Simulation summary

cyclo[C(CH3)(SiI2)CHCHCHCH] adsorbed on Si-terminated PtSi(011) (axes b < a < c)
functional: rev-vdW-DF2
shortest bond from adsorbate Si to surface Pt: 2.37 Å
shortest bond from adsorbate I to surface Si: 2.99 Å
shortest bond from adsorbate C to surface Si: 1.97 Å
longest C-C bond length within the adsorbate: 1.58 Å
C-Si bond length within the adsorbate: 1.91 Å
longest Si-I bond length within the adsorbate: 2.59 Å

SiH2Cl2/Pt(111), clean surface, coverage 0.94 per nm², reacted: split into SiCl2 (on Pt) and 2 × H (on Pt), 2 Si-H bonds opened
functional: vdW-DF2
shortest bond from adsorbate Si to surface Pt: 2.34 Å